KY2NbO6 (R3); DFT (PBEsol); volume 14 Å³/atom
BiCdRbF₆ (P312); PET-MAD-S 1.6 (machine-learned potential); lowest optical phonon at the zone centre (negative if imaginary) -39.52 cm⁻¹
chalcopyrite FeAgSe₂; DFT (PBEsol); largest spin moment on one atom 2.979 μB
Cu₂AgNi (P4mm); EAM (force field); volume 13 Å³/atom